Calculated properties

[ωB97M-V//ωB97X-D3(BJ)] gas-phase dissociation VCl3(OtBu)⁻ → VCl3 + OtBu⁻ (remark: not checked against measurements): dissociation energy at 0 K = 4.94 eV
[harmonic transition-state theory on RPBE//rev-vdW-DF2] the reaction CpH* → (Cp)* + H* on Cu(111) (remark: the reactant is unbound in this method, so this means little): log10 of the rate constant of the forward reaction in s⁻¹ at 200 °C = 6.6, log10 of the rate constant of the forward reaction in s⁻¹ at 300 °C = 7.7, log10 of the rate constant of the forward reaction in s⁻¹ at 400 °C = 8.6
[HSE06-D3(BJ)//r²SCAN+rVV10] β-Si3N4(0001) surface with 6.0 NH2 groups and 6.0 NH groups per nm², etch step (*N)2(*NH)Si(CF3) + HF(g) + H2O(g) → (*N)2SiF(CF3) + *NH2 + H2O(g) (HF breaking the Si-N back bond (to *NH), with H2O as the proton's relay), cell area 1.50 nm²: calculated initial thin-slab band gap including surface states = 4.50 eV, E_HOMO (slab, before reaction, vs. vacuum) = -5.23 eV, energy of the lowest unoccupied state of the initial slab, referenced to vacuum = -0.74 eV
[ωB97M-V//ωB97X-D3(BJ)] gas-phase dissociation NbF5(NMe3)⁺ (in loosely held pieces) → NbF5 + NMe3⁺ (remark: not checked against measurements): dissociation energy at 0 K = 0.30 eV
[HISS + one-dimensional multiphonon theory with HSE06 coupling] aluminum nitride, vacancy–germanium defect pair (V_{N}–Ge_{Al}), spin-polarized, total moment 0 μB at charge state -2 and 1 μB at charge state -3 (remark: such values missed their lab check badly, and real capture can be far faster): σ_n(T = 300 K) for direct multiphonon capture of an electron at a defect of charge -2 = 7.5e-20 cm²
[HSE] monoclinic zirconium dioxide, fluorine–chlorine defect pair (F_{i}–Cl_{O}), charge +1, spin 1/2, on the O site with 3 Zr at a mean 2.09 Å, about C1 symmetry, nucleus: F with 3 Zr at 2.19 to 2.50 Å, 1 O at 2.40 Å and 1 Cl at 2.49 Å, part of the defect, 3.96 Å from the atom with the most spin (remark: this charge is never the stable one): Voronoi spin population of the atom = 0.006 electrons, integrated p spin density inside the atomic PAW sphere = 0.004 electrons
[spin-polarized r²SCAN+rVV10 on geometries relaxed without spin] ferroelectric Pca2_1 Hf0.5Zr0.5O2(001) film sandwiched between Ti-terminated TiN(111) electrodes under short-circuit conditions, 8 cation planes thick, ordered alloy, rock-salt TiN strained to fit the film, abrupt single-domain model, polarization counted from cubic fluorite, polarized from bottom to top, with one O vacancy between cation planes 2 and 3 from the bottom, on a site that is threefold in the bulk, one per 79 Å², neutral cell (remark: not checked against measurements; the film became distorted at an interface): energy of vacancy formation (uncorrected, O2 reservoir at 0 K) = 6.81 eV
[DD-PBE0 on HSE06 geometries] germanium, substitutional tantalum atom (Ta_{Ge}), at the measured lattice, charge -1, spin 1, about Td symmetry, nucleus: Ge with 3 Ge at 2.44 Å and 1 Ta at 2.52 Å, 2.52 Å from the atom with the most spin, mean of 4 alike (remark: the isotropic part lacks core polarization): ⁷³Ge isotropic HF parameter a = 13.1 MHz, ⁷³Ge dipolar hyperfine constant T (A∥ = a_iso + 2T) = 0.29 MHz
[r²SCAN on HSE06 geometries] zircon-type hafnium orthosilicate, titanium–fluorine defect pair (Ti_{Hf}–F_{O}), charge 0, spin 1/2, about Cs symmetry, nucleus: O with 1 Si at 1.62 Å, 1 Ti at 2.01 Å and 1 Hf at 2.21 Å, 2.01 Å from the atom with the most spin: Voronoi spin population of the atom = 0.014 electrons
[r²SCAN+rVV10] BaF2 surface with (111) orientation, top Ba atom (originally bonded to 7 F) carrying 2 CH3 (the surface has 2 F fewer), 1.48 nm² supercell: Bader net atomic charge (NAC) of Ba = 1.66 e, sum of the Bader charges of the ligands = -1.57 e, outward movement of the Ba atom = 0.00 Å, smallest bond length linking the barium atom to the surface = 2.62 Å, remaining surface coordination of the Ba atom, ligands excluded = 5
[rev-vdW-DF2 on r²SCAN+rVV10 geometries] amorphous organosilicate dielectric (SiCOH) averaging 0.33 methyl groups per silicon atom (simulated as Si30C10O55H30), reaction Si-CH3 + H2S → Si-SH + CH4 of one molecule with one Si-CH3 bond, one typical bond, r = 1.83 Å, θ(Si–C–X) = 110°/111°/112°, nearest neighbors of attacked Si: 3 O and 1 C, of leaving C: 3 H and 1 Si (remark: not checked against measurements; the glass is a bond-switching model): energy of the molecular precursor state relative to the gas-phase molecule plus the empty glass = -0.44 eV
[rev-vdW-DF2] MoF6 adsorbed on Mo(110) with a precoverage of 5.3 CO nm⁻², supercell area of 1.12 nm² (remark: the layer rearranges into a higher form than its reference, and a lower one may exist; an adsorbed state may be short-lived): shortest F–Mo bond length between adsorbate and surface = 2.11 Å, longest Mo-F bond length in the adsorbate = 2.06 Å
[CCSD(T)//ωB97X-D3(BJ)] the gas-phase abstraction ZrCl4 + GeH3 → ZrCl3 + GeH3Cl (remark: the same calculation in ωB97M-V missed its lab check on transition metals' reaction enthalpies): enthalpy of reaction at 298 K = 69.3 kJ/mol
[DD-r²SCAN] corundum (aluminum oxide), substitutional tungsten impurity at the aluminum site (W_{Al}), spin-polarized, total moment 2 μB at charge state +1 and 3 μB at charge state 0 (remark: a lower state was found): trap level E_t − E_v (0/+) = 5.18 eV, trap depth E_c − E_t (0/+) = 4.97 eV
[LAK on r²SCAN geometries] AlP (F-43m) with Sn on 6.25% of the Al sites (1.5×10²¹ cm⁻³), periodic array of neutral dopants, at the undoped r2SCAN lattice, no spin-orbit coupling (remark: not checked against measurements): calculated energy gap of the pure host crystal = 2.399 eV
[transition-state theory on HSE06-D3(BJ)//r²SCAN+rVV10 with a ωB97M-V cluster correction] otherwise H-covered Si(110), reaction Ga(CH3)2* + H* → GaCH3* + CH4(g) (elimination from an adsorbed fragment; the group's CH3 leaves with the other site's H) at two bonded surface atoms (Ge-Ga(CH3)2 and Ge-H), 1.25 nm² cell (remark: not checked against measurements): barrier-crossing rate constant at 400 °C expressed as log10(k/s⁻¹) = -2.9, barrier-crossing rate constant at 600 °C expressed as log10(k/s⁻¹) = 0.8, barrier-crossing rate constant at 800 °C expressed as log10(k/s⁻¹) = 3.0, barrier-crossing rate constant at 1000 °C expressed as log10(k/s⁻¹) = 4.6